## LiRh (space group P-6m2), (11-20) surface, 5.3 Å film
GGA-PBE results
remark: doubtful
density of states within about 0.2 eV of the Fermi level: 1.284 states/eV per atom